Formula & Case & Method & Remark & Impurity segregation energy at its preferred segregation site, relative to its preferred site in bulk molybdenum (negative if bound) [eV] \\
\hline
Cu-doped Σ13 (510)[001] symmetric tilt grain boundary of bcc Mo & 1.32 at/nm² of solute & r2SCAN meta-GGA & this method missed its lab check & -1.02 \\